Relaxed structures from a DFT study of these cases:
- SiH3(NSi2H6) adsorbed on a full inhibitor layer of aniline (bound by aniline → C6H6N* + ½ H2; 2.7 per nm²) on bare W(110)
- the reaction SiH3(NSi2H6) → SiH3* + NSi2H6* at a full inhibitor layer of aniline (bound by aniline → C6H6N* + ½ H2; 2.7 per nm²) on bare W(110)
- the reaction [C6H5N]H* + SiH3(NSi2H6) → [C6H5N]SiH3* + disilazane at a full inhibitor layer of aniline (bound by aniline → C6H6N* + ½ H2; 2.7 per nm²) on bare W(110)
- the reaction SiH3(NSi2H6) → SiH2(NSi2H6)* + H* at a full inhibitor layer of aniline (bound by aniline → C6H6N* + ½ H2; 2.7 per nm²) on bare W(110)
- the reaction SiH3(NSi2H6) → SiH3(NSi2H6)* (between the inhibitors) at a full inhibitor layer of aniline (bound by aniline → C6H6N* + ½ H2; 2.7 per nm²) on bare W(110)
- SiH3(NSi2H6) adsorbed on a full inhibitor layer of aniline (bound by aniline → C6H6N* + ½ H2; 2.7 per nm²), less one molecule per cell, on bare W(110)
- the reaction SiH3(NSi2H6) → SiH2(NSi2H6)* + H* at a full inhibitor layer of aniline (bound by aniline → C6H6N* + ½ H2; 2.7 per nm²), less one molecule per cell, on bare W(110)

They can include metastable forms and reference structures, such as a clean host or a free molecule. Learned potentials proposed many of the starting structures, and made any amorphous part.

A slab (C24H33N5Si3W84), relaxed in r2SCAN+rVV10 with the first 42 atoms held:
149
Lattice="12.9382 0 0 -5.9863 11.47 0 0 0 27.5" pbc="T T F"
W 3.862 0.273 6
W 11.586 0.819 6
W 6.373 1.365 6
W 1.159 1.912 6
W 8.883 2.458 6
W 3.669 3.004 6
W -1.545 3.55 6
W 6.179 4.096 6
W 0.965 4.643 6
W 8.69 5.189 6
W 3.476 5.735 6
W -1.738 6.281 6
W 5.986 6.827 6
W 0.772 7.374 6
W 8.497 7.92 6
W 3.283 8.466 6
W -1.931 9.012 6
W 5.793 9.558 6
W 0.579 10.104 6
W -4.635 10.651 6
W 3.09 11.197 6
W 0 0 8.235
W 7.724 0.546 8.235
W 2.51 1.092 8.235
W 10.235 1.639 8.235
W 5.021 2.185 8.235
W -0.193 2.731 8.235
W 7.531 3.277 8.235
W 2.317 3.823 8.235
W 10.042 4.37 8.235
W 4.828 4.916 8.235
W -0.386 5.462 8.235
W 7.338 6.008 8.235
W 2.124 6.554 8.235
W -3.09 7.101 8.235
W 4.635 7.647 8.235
W -0.579 8.193 8.235
W 7.145 8.739 8.235
W 1.931 9.285 8.235
W -3.283 9.832 8.235
W 4.441 10.378 8.235
W -0.772 10.924 8.235
W 3.871 0.272 10.445
W 0.76 7.403 10.433
W 3.287 8.452 10.445
W 0.59 10.108 10.433
W 3.113 11.17 10.419
W 11.591 0.84 10.459
W 6.351 1.363 10.464
W 1.153 1.916 10.527
W 8.888 2.463 10.48
W 3.638 3.013 10.48
W -1.55 3.552 10.452
W 6.199 4.077 10.461
W 0.964 4.647 10.495
W 8.696 5.185 10.479
W 3.461 5.744 10.486
W -1.753 6.291 10.48
W 5.996 6.819 10.462
W 8.493 7.919 10.494
W -1.935 9.021 10.485
W 5.808 9.553 10.517
W -4.629 10.653 10.505
W 7.851 0.532 12.587
W 10.259 1.713 12.603
W 4.844 4.867 12.635
W -0.387 5.516 12.556
W -0.603 8.244 12.629
W -3.285 9.801 12.64
W 4.406 10.416 12.578
W 2.628 1.069 12.697
W 5.032 2.159 12.653
W -0.176 2.768 12.687
W 7.511 3.279 12.714
W 9.99 4.365 12.672
W 7.3 5.994 12.654
W 2.069 6.567 12.66
W -3.037 7.107 12.724
W 4.621 7.632 12.714
W 7.098 8.732 12.707
W 1.923 9.245 12.672
W -0.69 10.932 12.704
W 12.787 0.009 12.823
W 2.279 3.904 12.859
N 6.291 2.157 14.364
N 2.68 5.569 14.415
N 1 3.133 14.467
N 9.957 5.689 14.462
C 6.627 0.757 14.553
C 4.053 5.995 14.584
C -5.104 10.388 14.624
C -3.754 11.056 14.582
C 8.042 0.475 14.749
C 1.005 1.732 14.696
C 2.457 10.534 14.682
C 2.281 1.047 14.814
C 5.009 4.927 14.82
C 5.808 7.717 14.816
C 0.074 9.823 14.767
C -0.377 11.21 14.848
C 6.423 5.294 14.854
H 9.056 5.452 14.868
C 6.839 6.667 14.869
C 4.399 7.376 14.878
C 1.5 9.464 14.854
C -0.234 1.081 15.005
H 7.879 9.362 14.998
H 3.479 10.337 15.031
H -0.761 7.088 15.066
H -2.966 10.508 15.108
C 6.665 11.14 15.06
H 6.046 2.645 15.226
H 0.593 3.685 15.218
H -0.615 9.103 15.211
H 8.654 1.188 15.295
H 11.855 1.683 15.31
H 7.096 4.576 15.316
H 2.143 5.507 15.279
H 6.05 8.646 15.318
H 4.656 4.067 15.383
C -2.002 5.386 15.437
H 7.751 6.905 15.409
H 3.7 8.02 15.397
H 4.751 0.004 15.458
H 2.998 1.458 15.52
H 1.763 8.615 15.477
H 5.825 10.641 15.525
C -0.871 6.182 15.649
H -3 8.309 15.877
H 9.881 3.64 16.109
C -2.181 4.263 16.267
C 0.057 5.857 16.642
H 0.896 6.523 16.815
C -1.258 3.944 17.247
Si -3.18 8.135 17.347
C -0.123 4.737 17.441
H 9.311 6.748 17.618
H -2.614 11.126 17.611
H 1.04 0.345 17.677
H 6.708 7.359 17.827
H -1.419 3.072 17.87
H 5.952 9.662 17.921
H -1.878 8.388 18.015
N -4.386 9.232 17.959
H 0.591 4.493 18.217
Si -3.936 10.887 18.243
Si 6.967 8.693 18.415
H -3.822 11.162 19.701
H 6.823 8.613 19.892

A slab (C24H33N5Si3W84), relaxed in r2SCAN+rVV10 with the first 42 atoms held:
149
Lattice="12.9382 0 0 -5.9863 11.47 0 0 0 27.5" pbc="T T F"
W 3.862 0.273 6
W 11.586 0.819 6
W 6.373 1.365 6
W 1.159 1.912 6
W 8.883 2.458 6
W 3.669 3.004 6
W -1.545 3.55 6
W 6.179 4.096 6
W 0.965 4.643 6
W 8.69 5.189 6
W 3.476 5.735 6
W -1.738 6.281 6
W 5.986 6.827 6
W 0.772 7.374 6
W 8.497 7.92 6
W 3.283 8.466 6
W -1.931 9.012 6
W 5.793 9.558 6
W 0.579 10.104 6
W -4.635 10.651 6
W 3.09 11.197 6
W 0 0 8.235
W 7.724 0.546 8.235
W 2.51 1.092 8.235
W 10.235 1.639 8.235
W 5.021 2.185 8.235
W -0.193 2.731 8.235
W 7.531 3.277 8.235
W 2.317 3.823 8.235
W 10.042 4.37 8.235
W 4.828 4.916 8.235
W -0.386 5.462 8.235
W 7.338 6.008 8.235
W 2.124 6.554 8.235
W -3.09 7.101 8.235
W 4.635 7.647 8.235
W -0.579 8.193 8.235
W 7.145 8.739 8.235
W 1.931 9.285 8.235
W -3.283 9.832 8.235
W 4.441 10.378 8.235
W -0.772 10.924 8.235
W 3.871 0.272 10.444
W 0.76 7.403 10.433
W 3.286 8.452 10.444
W 0.59 10.108 10.432
W 3.114 11.17 10.419
W 11.592 0.839 10.462
W 6.351 1.364 10.463
W 1.153 1.915 10.527
W 8.888 2.463 10.479
W 3.637 3.012 10.481
W -1.55 3.552 10.452
W 6.199 4.077 10.461
W 0.964 4.647 10.494
W 8.696 5.185 10.479
W 3.46 5.744 10.485
W -1.754 6.29 10.479
W 5.996 6.818 10.462
W 8.493 7.919 10.495
W -1.935 9.022 10.484
W 5.808 9.553 10.517
W -4.629 10.653 10.506
W 7.85 0.532 12.582
W 10.258 1.713 12.606
W 4.844 4.865 12.634
W -0.388 5.515 12.555
W -0.603 8.243 12.627
W -3.286 9.801 12.641
W 4.407 10.416 12.58
W 2.629 1.067 12.696
W 5.033 2.157 12.653
W -0.179 2.77 12.686
W 7.511 3.28 12.713
W 9.99 4.365 12.673
W 7.3 5.994 12.657
W 2.068 6.567 12.659
W -3.036 7.107 12.725
W 4.621 7.629 12.713
W 7.098 8.735 12.703
W 1.924 9.244 12.674
W -0.689 10.931 12.702
W 12.789 0.011 12.832
W 2.276 3.903 12.858
N 6.294 2.153 14.363
N 2.677 5.569 14.414
C 6.635 0.755 14.549
N 0.995 3.125 14.466
N 9.955 5.691 14.462
C 4.052 5.991 14.582
C -5.087 10.381 14.636
C -3.74 11.056 14.586
C 8.051 0.477 14.744
C 1.007 1.724 14.696
C 2.47 10.535 14.677
C 2.289 1.049 14.812
C 5.001 4.919 14.821
C 5.817 7.702 14.801
C 0.09 9.818 14.76
C -0.367 11.205 14.843
C 6.416 5.278 14.861
H 9.052 5.457 14.864
C 6.842 6.645 14.872
C 4.406 7.372 14.873
C 1.516 9.464 14.853
C -0.225 1.068 15.023
H 7.902 9.355 15.009
H 3.493 10.342 15.024
H -0.737 7.06 15.05
H -2.948 10.515 15.112
C 6.683 11.128 15.082
H 6.049 2.639 15.226
H 0.59 3.676 15.22
H -0.598 9.093 15.199
H 8.663 1.19 15.288
H 11.862 1.668 15.327
H 7.086 4.554 15.319
H 2.141 5.506 15.278
H 6.067 8.631 15.298
H 4.642 4.057 15.377
C -2.01 5.385 15.442
H 7.751 6.883 15.418
H 3.713 8.017 15.401
H 3.003 1.464 15.518
H 1.779 8.617 15.48
H 5.844 10.623 15.542
H -1.221 11.465 15.46
C -0.865 6.163 15.644
H -2.943 8.356 15.865
H 9.844 3.664 16.133
C -2.208 4.275 16.284
C 0.056 5.835 16.643
H 0.905 6.49 16.811
C -1.292 3.952 17.269
Si -3.024 8.228 17.348
C -0.144 4.728 17.455
H 1.348 0.506 17.648
H 6.51 8.146 17.568
H -2.326 11.236 17.615
H -3.552 6.878 17.678
H -1.469 3.09 17.902
H -1.665 8.401 17.919
N -4.121 9.389 18.032
H 0.564 4.482 18.236
Si -3.654 11.045 18.253
Si 7.271 8.869 18.618
H 6.516 10.084 19.022
H -3.539 11.374 19.699
H 7.4 7.97 19.792

A slab (C24H33N5Si3W84), relaxed in r2SCAN+rVV10 with the first 42 atoms held:
149
Lattice="12.9382 0 0 -5.9863 11.47 0 0 0 27.5" pbc="T T F"
W 3.862 0.273 6
W 11.586 0.819 6
W 6.373 1.365 6
W 1.159 1.912 6
W 8.883 2.458 6
W 3.669 3.004 6
W -1.545 3.55 6
W 6.179 4.096 6
W 0.965 4.643 6
W 8.69 5.189 6
W 3.476 5.735 6
W -1.738 6.281 6
W 5.986 6.827 6
W 0.772 7.374 6
W 8.497 7.92 6
W 3.283 8.466 6
W -1.931 9.012 6
W 5.793 9.558 6
W 0.579 10.104 6
W -4.635 10.651 6
W 3.09 11.197 6
W 0 0 8.235
W 7.724 0.546 8.235
W 2.51 1.092 8.235
W 10.235 1.639 8.235
W 5.021 2.185 8.235
W -0.193 2.731 8.235
W 7.531 3.277 8.235
W 2.317 3.823 8.235
W 10.042 4.37 8.235
W 4.828 4.916 8.235
W -0.386 5.462 8.235
W 7.338 6.008 8.235
W 2.124 6.554 8.235
W -3.09 7.101 8.235
W 4.635 7.647 8.235
W -0.579 8.193 8.235
W 7.145 8.739 8.235
W 1.931 9.285 8.235
W -3.283 9.832 8.235
W 4.441 10.378 8.235
W -0.772 10.924 8.235
W 11.6 0.828 10.443
W -1.536 3.534 10.442
W 6.178 4.079 10.446
W 0.765 7.399 10.429
W 3.276 8.457 10.448
W 0.59 10.116 10.431
W 3.881 0.295 10.45
W 6.372 1.365 10.482
W 1.156 1.919 10.531
W 8.888 2.451 10.459
W 3.665 3.013 10.52
W 0.977 4.645 10.485
W 8.694 5.205 10.453
W 3.469 5.74 10.499
W -1.748 6.273 10.455
W 5.995 6.82 10.481
W 8.49 7.913 10.478
W -1.946 9.003 10.463
W 5.794 9.554 10.507
W -4.633 10.644 10.495
W 3.104 11.189 10.457
W 10.247 1.666 12.634
W 7.551 3.261 12.602
W 10.102 4.455 12.631
W -0.393 5.514 12.573
W -0.606 8.182 12.559
W -3.306 9.808 12.584
W 4.386 10.413 12.599
W -0.749 10.901 12.645
W 2.585 1.047 12.676
W -0.133 2.777 12.692
W 4.93 4.833 12.707
W 7.341 6.064 12.654
W 2.058 6.558 12.654
W 4.567 7.666 12.691
W 7.053 8.722 12.749
W 1.909 9.29 12.683
W 7.772 0.539 12.751
W -3.064 7.136 12.833
W 6.788 11.463 12.788
W 5.075 2.135 12.855
W 2.313 3.913 12.858
H 7.576 3.147 14.43
H 10.092 4.575 14.427
N 2.644 5.583 14.417
H 10.058 1.572 14.461
N 1.096 3.125 14.473
Si 9.23 3.066 14.498
C 0.032 9.469 14.508
C -3.846 11.005 14.545
C 3.996 6.068 14.571
C -5.209 10.384 14.609
C 1.085 1.728 14.709
C 6.389 5.559 14.713
C 6.074 0.475 14.75
C 2.294 0.971 14.819
C 5.014 5.063 14.846
C 6.724 6.987 14.788
H -0.545 8.572 14.798
C 1.459 9.334 14.819
C 2.196 10.573 14.812
C -0.679 10.723 14.786
C 7.527 0.411 14.911
C -0.197 1.127 14.922
N 5.356 1.68 14.859
N -2.99 7.431 14.862
C 4.255 7.457 14.878
C 5.607 7.927 14.853
H 7.727 9.369 15.013
H -3.081 10.379 15.009
C 6.6 11.2 15.016
H -0.967 5.656 15.063
H 11.921 1.771 15.178
H 0.689 3.678 15.223
H 7.137 4.929 15.168
H -3.748 8.025 15.175
H 3.212 10.553 15.21
H 2.1 5.57 15.278
H 3.483 8.069 15.316
H 3.155 1.35 15.364
H 5.853 2.378 15.401
H 7.568 7.19 15.443
H 5.769 8.869 15.357
H -1.546 10.723 15.432
H 4.772 4.266 15.543
H 1.747 8.524 15.481
H 5.719 10.778 15.479
H 7.985 1.134 15.576
C -1.072 6.318 15.921
C -2.14 7.233 15.937
N 9.229 3.131 16.26
H -1.083 3.472 16.338
H 6.618 3.235 16.77
H 0.597 5.488 16.978
C -0.206 6.22 17.001
C -2.316 8 17.106
H -3.145 8.702 17.15
Si 10.718 3.006 17.159
Si 7.937 3.625 17.315
H 10.982 1.605 17.582
H 7.932 5.09 17.563
C -0.37 7.013 18.132
C -1.445 7.896 18.178
H 10.62 3.864 18.366
H 8.114 2.928 18.615
H 0.313 6.93 18.968
H -1.602 8.515 19.053

A slab (C24H33N5Si3W84), relaxed in r2SCAN+rVV10 with the first 42 atoms held:
149
Lattice="12.9382 0 0 -5.9863 11.47 0 0 0 27.5" pbc="T T F"
W 3.862 0.273 6
W 11.586 0.819 6
W 6.373 1.365 6
W 1.159 1.912 6
W 8.883 2.458 6
W 3.669 3.004 6
W -1.545 3.55 6
W 6.179 4.096 6
W 0.965 4.643 6
W 8.69 5.189 6
W 3.476 5.735 6
W -1.738 6.281 6
W 5.986 6.827 6
W 0.772 7.374 6
W 8.497 7.92 6
W 3.283 8.466 6
W -1.931 9.012 6
W 5.793 9.558 6
W 0.579 10.104 6
W -4.635 10.651 6
W 3.09 11.197 6
W 0 0 8.235
W 7.724 0.546 8.235
W 2.51 1.092 8.235
W 10.235 1.639 8.235
W 5.021 2.185 8.235
W -0.193 2.731 8.235
W 7.531 3.277 8.235
W 2.317 3.823 8.235
W 10.042 4.37 8.235
W 4.828 4.916 8.235
W -0.386 5.462 8.235
W 7.338 6.008 8.235
W 2.124 6.554 8.235
W -3.09 7.101 8.235
W 4.635 7.647 8.235
W -0.579 8.193 8.235
W 7.145 8.739 8.235
W 1.931 9.285 8.235
W -3.283 9.832 8.235
W 4.441 10.378 8.235
W -0.772 10.924 8.235
W 3.881 0.294 10.45
W 11.607 0.821 10.441
W -1.538 3.536 10.442
W 6.177 4.078 10.449
W 0.764 7.4 10.432
W 0.592 10.113 10.432
W 6.373 1.365 10.484
W 1.159 1.922 10.526
W 8.89 2.453 10.458
W 3.663 3.013 10.521
W 0.975 4.646 10.486
W 8.694 5.207 10.455
W 3.467 5.743 10.501
W -1.749 6.276 10.453
W 5.994 6.818 10.479
W 8.49 7.912 10.473
W 3.277 8.461 10.451
W -1.945 9.004 10.461
W 5.798 9.549 10.498
W -4.631 10.644 10.487
W 3.108 11.189 10.467
W 7.558 3.254 12.6
W 10.083 4.464 12.627
W -0.4 5.518 12.573
W -0.609 8.183 12.56
W -3.309 9.805 12.58
W 4.392 10.416 12.615
W -0.748 10.905 12.645
W 2.587 1.049 12.681
W 10.265 1.677 12.651
W -0.147 2.782 12.686
W 4.921 4.83 12.7
W 7.333 6.068 12.652
W 2.059 6.56 12.655
W 4.573 7.677 12.695
W 7.056 8.732 12.719
W 1.907 9.304 12.688
W 12.829 0 12.76
W 7.75 0.546 12.755
W -3.065 7.137 12.836
W 5.074 2.138 12.855
W 2.298 3.914 12.863
H 10.213 0.371 13.909
H 7.672 3.177 14.444
H 9.93 4.587 14.426
N 2.626 5.584 14.424
Si 9.31 2.988 14.513
N 1.064 3.103 14.469
C -0.002 9.47 14.514
C -3.825 10.998 14.546
C 3.983 6.054 14.581
C -5.179 10.358 14.593
C 1.061 1.704 14.699
C 6.368 5.508 14.726
C 6.06 0.479 14.759
C 2.287 0.966 14.822
C 4.987 5.035 14.845
C 6.724 6.92 14.807
H -0.592 8.581 14.797
C 1.417 9.326 14.842
C -0.7 10.733 14.786
C 7.508 0.394 14.93
C -0.209 1.079 14.921
N 5.358 1.692 14.864
N -2.983 7.406 14.865
C 4.264 7.441 14.883
C 5.627 7.884 14.855
C 2.153 10.551 14.884
H -1.04 5.54 15.047
H 7.764 9.337 14.984
H -3.06 10.382 15.018
C 6.625 11.153 15.005
H 11.872 1.697 15.127
H 0.658 3.649 15.226
H 7.107 4.855 15.161
H -3.723 8.014 15.197
H 2.076 5.59 15.281
H 3.503 8.067 15.322
H 3.165 10.515 15.284
H 3.129 1.358 15.387
H 5.878 2.385 15.39
H 7.581 7.118 15.444
H 5.808 8.824 15.358
H -1.566 10.743 15.433
H 5.734 10.709 15.428
H 4.73 4.223 15.519
H 1.711 8.482 15.457
H 7.977 1.134 15.566
C -1.078 6.236 15.885
C -2.109 7.193 15.919
N 9.314 3.009 16.286
H -0.993 3.36 16.42
H 6.703 3.191 16.765
H 0.593 5.365 16.908
C -0.177 6.132 16.937
C -2.217 7.988 17.076
H -3.019 8.721 17.131
Si 10.792 2.849 17.19
Si 8.026 3.561 17.319
H 8.051 5.033 17.524
H 11.061 1.435 17.564
C -0.269 6.958 18.052
C -1.309 7.88 18.116
H 10.677 3.659 18.43
H 8.158 2.893 18.638
H 0.441 6.868 18.864
H -1.412 8.523 18.982

A slab (C24H33N5Si3W84), relaxed in r2SCAN+rVV10 with the first 42 atoms held:
149
Lattice="12.9382 0 0 -5.9863 11.47 0 0 0 27.5" pbc="T T F"
W 3.862 0.273 6
W 11.586 0.819 6
W 6.373 1.365 6
W 1.159 1.912 6
W 8.883 2.458 6
W 3.669 3.004 6
W -1.545 3.55 6
W 6.179 4.096 6
W 0.965 4.643 6
W 8.69 5.189 6
W 3.476 5.735 6
W -1.738 6.281 6
W 5.986 6.827 6
W 0.772 7.374 6
W 8.497 7.92 6
W 3.283 8.466 6
W -1.931 9.012 6
W 5.793 9.558 6
W 0.579 10.104 6
W -4.635 10.651 6
W 3.09 11.197 6
W 0 0 8.235
W 7.724 0.546 8.235
W 2.51 1.092 8.235
W 10.235 1.639 8.235
W 5.021 2.185 8.235
W -0.193 2.731 8.235
W 7.531 3.277 8.235
W 2.317 3.823 8.235
W 10.042 4.37 8.235
W 4.828 4.916 8.235
W -0.386 5.462 8.235
W 7.338 6.008 8.235
W 2.124 6.554 8.235
W -3.09 7.101 8.235
W 4.635 7.647 8.235
W -0.579 8.193 8.235
W 7.145 8.739 8.235
W 1.931 9.285 8.235
W -3.283 9.832 8.235
W 4.441 10.378 8.235
W -0.772 10.924 8.235
W 3.881 0.296 10.45
W 11.609 0.818 10.434
W -1.539 3.536 10.444
W 0.764 7.398 10.432
W 3.278 8.46 10.45
W 0.59 10.113 10.432
W 6.372 1.364 10.484
W 1.159 1.923 10.527
W 8.888 2.454 10.455
W 3.663 3.013 10.523
W 6.178 4.078 10.451
W 0.974 4.646 10.487
W 8.693 5.207 10.457
W 3.467 5.742 10.501
W -1.75 6.277 10.454
W 5.994 6.816 10.48
W 8.488 7.91 10.472
W -1.946 9.005 10.461
W 5.798 9.548 10.5
W -4.63 10.647 10.488
W 3.108 11.187 10.461
W 10.27 1.665 12.632
W 7.565 3.25 12.606
W 10.082 4.461 12.622
W -0.401 5.518 12.575
W -0.612 8.188 12.561
W -3.311 9.808 12.577
W 4.391 10.412 12.615
W -0.75 10.906 12.649
W 7.749 0.542 12.747
W 2.589 1.053 12.685
W -0.148 2.779 12.69
W 4.919 4.828 12.7
W 7.335 6.064 12.663
W 2.061 6.562 12.653
W 4.58 7.673 12.701
W 7.059 8.741 12.712
W 1.907 9.302 12.679
W 12.828 0.005 12.766
W -3.064 7.135 12.835
W 5.081 2.139 12.856
W 2.291 3.921 12.871
H 10.23 0.369 13.901
H 7.74 3.179 14.449
H 9.905 4.543 14.429
N 2.605 5.599 14.431
Si 9.375 2.937 14.505
N 1.06 3.107 14.476
C -0.023 9.48 14.526
C -3.822 11.004 14.545
C 3.965 6.053 14.586
C -5.177 10.37 14.589
C 1.062 1.708 14.702
C 6.07 0.489 14.765
C 2.292 0.973 14.823
C 4.947 5.015 14.849
C 6.336 5.453 14.756
C 6.726 6.85 14.829
H -0.622 8.601 14.813
C 1.4 9.32 14.83
C -0.702 10.753 14.796
C 7.517 0.389 14.917
C -0.207 1.089 14.949
N 5.392 1.716 14.881
N -2.921 7.388 14.867
C 4.276 7.434 14.887
C 5.652 7.844 14.857
C 2.151 10.538 14.857
H -1.116 5.375 14.988
H 7.764 9.343 14.966
H -3.059 10.386 15.019
C 6.629 11.162 15.017
H 11.891 1.723 15.197
H 0.652 3.653 15.23
H 7.049 4.769 15.186
H -3.614 8.036 15.224
H 2.048 5.621 15.284
H 3.531 8.076 15.333
H 3.162 10.489 15.253
H 3.125 1.362 15.403
H 5.945 2.401 15.387
H 7.599 7.046 15.444
H 1.695 8.478 15.445
H 5.852 8.78 15.36
H 5.745 10.706 15.438
H -1.576 10.78 15.431
H 4.665 4.194 15.502
H 7.978 1.13 15.557
C -1.099 6.052 15.844
C -2.045 7.094 15.9
N 9.459 2.902 16.264
H 8.81 5.464 16.422
H 10.19 0.37 16.531
H 0.46 4.989 16.868
C -0.235 5.823 16.908
C -2.084 7.867 17.076
H -2.811 8.672 17.145
Si 8.818 4.22 17.216
Si 10.134 1.655 17.262
H 11.502 1.993 17.733
H 7.428 3.923 17.66
C -0.266 6.618 18.049
C -1.206 7.641 18.124
H 9.665 4.387 18.426
H 9.268 1.484 18.458
H 0.414 6.43 18.87
H -1.257 8.269 19.005

A slab (C24H24N4W84), relaxed in r2SCAN+rVV10 with the first 42 atoms held:
136
Lattice="12.9382 0 0 -5.9863 11.47 0 0 0 25" pbc="T T F"
W 3.862 0.273 6
W 11.586 0.819 6
W 6.373 1.365 6
W 1.159 1.912 6
W 8.883 2.458 6
W 3.669 3.004 6
W -1.545 3.55 6
W 6.179 4.096 6
W 0.965 4.643 6
W 8.69 5.189 6
W 3.476 5.735 6
W -1.738 6.281 6
W 5.986 6.827 6
W 0.772 7.374 6
W 8.497 7.92 6
W 3.283 8.466 6
W -1.931 9.012 6
W 5.793 9.558 6
W 0.579 10.104 6
W -4.635 10.651 6
W 3.09 11.197 6
W 0 0 8.235
W 7.724 0.546 8.235
W 2.51 1.092 8.235
W 10.235 1.639 8.235
W 5.021 2.185 8.235
W -0.193 2.731 8.235
W 7.531 3.277 8.235
W 2.317 3.823 8.235
W 10.042 4.37 8.235
W 4.828 4.916 8.235
W -0.386 5.462 8.235
W 7.338 6.008 8.235
W 2.124 6.554 8.235
W -3.09 7.101 8.235
W 4.635 7.647 8.235
W -0.579 8.193 8.235
W 7.145 8.739 8.235
W 1.931 9.285 8.235
W -3.283 9.832 8.235
W 4.441 10.378 8.235
W -0.772 10.924 8.235
W -1.549 3.563 10.441
W 0.767 7.398 10.44
W 0.589 10.109 10.429
W 3.099 11.166 10.443
W 3.883 0.29 10.45
W 11.585 0.84 10.458
W 6.36 1.352 10.469
W 1.156 1.921 10.531
W 8.876 2.442 10.469
W 3.656 3.008 10.509
W 6.202 4.074 10.459
W 0.97 4.645 10.494
W 8.705 5.213 10.469
W 3.466 5.74 10.492
W -1.745 6.293 10.452
W 5.995 6.817 10.472
W 8.483 7.909 10.485
W 3.287 8.451 10.455
W -1.945 9.003 10.467
W 5.798 9.557 10.511
W -4.632 10.66 10.491
W 10.251 1.687 12.569
W 7.571 3.297 12.592
W 10.054 4.389 12.583
W 4.875 4.807 12.637
W -0.423 5.512 12.576
W -0.589 8.197 12.582
W -3.288 9.818 12.585
W 4.394 10.414 12.605
W 7.803 0.547 12.691
W 2.61 1.059 12.691
W -0.199 2.782 12.691
W 7.353 6.033 12.728
W 2.076 6.55 12.657
W 4.639 7.619 12.732
W 7.075 8.761 12.672
W 1.926 9.262 12.701
W -0.712 10.892 12.663
W 12.777 0.034 12.819
W 5.083 2.119 12.808
W -3.069 7.114 12.828
W 2.254 3.906 12.871
N 2.617 5.583 14.433
N 0.976 3.082 14.467
C -3.826 11.002 14.545
C 4.008 5.939 14.582
C 0.142 9.518 14.598
C -5.188 10.362 14.564
C 6.253 0.535 14.676
C 0.96 1.676 14.684
N 5.613 1.805 14.733
C 2.343 10.621 14.742
C 7.704 0.477 14.846
C 2.234 0.985 14.804
C 4.884 4.8 14.806
C 6.312 5.047 14.792
C 1.582 9.392 14.845
C -0.543 10.803 14.808
C 6.845 6.378 14.902
N -2.932 7.316 14.863
C 4.46 7.283 14.905
C 5.889 7.498 14.865
H -0.434 8.641 14.931
H 7.772 9.314 14.882
C -0.286 1.044 15.013
H -1.249 5.213 14.994
C 6.591 11.105 15.047
H 6.936 4.227 15.144
H -3.062 10.425 15.075
H 3.375 10.585 15.104
H 0.568 3.629 15.219
H -3.614 7.972 15.232
H 11.806 1.655 15.314
H 2.065 5.641 15.288
H 8.176 1.251 15.44
H 4.479 3.961 15.357
H 3.813 7.979 15.423
H 6.206 8.403 15.368
H -1.419 10.853 15.445
H 2.945 1.366 15.533
H 7.752 6.497 15.483
H 1.926 8.59 15.489
H 5.748 10.594 15.494
H 5.074 1.971 15.58
C -1.138 5.933 15.811
C -2.028 7.022 15.87
H 0.449 4.864 16.79
C -0.207 5.729 16.823
C -1.963 7.851 17.006
H -2.652 8.689 17.078
C -0.121 6.589 17.913
C -1.02 7.648 18
H 0.612 6.42 18.692
H -0.984 8.323 18.847
